Computed values

With r2SCAN+rVV10, we obtain for Mg$_{2}$VSe$_{4}$F [P2$_{1}$] a volume per atom of 20.9 Å3/atom.
Calculations on Fe$_{3}$Rh$_{4}$In [P4/mmm] with r²SCAN yield a net magnetic moment μ of 1.68 μB per atom.
With r²SCAN, we obtain for Hf2TiTaGa2 [P-4m2] (remark: the magnetic order is undecided) a maximum local magnetic moment of 0.37 Bohr magnetons, a saturation magnetization of 0.00 T, a modulus of the electron spin polarization P(E$_{F}$) of 0.00 % and a min(E$_{non}$-FM) − E$_{FM}$ of -2 meV per magnetic atom.
Calculations on 2H delafossite CuInO$_{2}$ with r2SCAN+U+rVV10 yield a ΔE$_{f}$ of -1.41 eV per atom.
Calculations on Cd$_{2}$SnAs$_{2}$(10-10) surface [P-3m1] with r2SCAN+rVV10 yield a surface energy γ of 0.59 J m⁻².
Calculations on Ni$_{2}$ZrS$_{4}$ [Cmmm] with r2SCAN+rVV10 yield a volume per atom of 17.2 Å3/atom.
Calculations on ThFeCH [P4$_{2}$/mmc] (double counting: fixed, bands: r2scan, kelvin: 600) with r2SCAN+DMFT at 600 K with a fixed double counting, paramagnetic yield a PM-state E$_{gap}$ (DMFT) of 0.0 eV, a largest long-lived local moment along one axis in paramagnetic DMFT of 0.64 Bohr magnetons and a largest single-axis instantaneous local moment from dynamical mean-field theory of 1.86 Bohr magnetons.
With r²SCAN, we obtain for Y$_{2}$Fe$_{14}$Co$_{3}$ [R-3m] a ΔE$_{f}$ of -0.06 eV per atom.